crystal  method  E<sub>TS</sub> − E<sub>IS</sub>, with the adsorbed reactant as initial state [eV]
decomposition of chemisorbed or physisorbed CH<sub>3</sub>O to surface-bound HCHO and H on Al/Ru-terminated RuAl(110)  RPBE//rev-vdW-DF2  0.75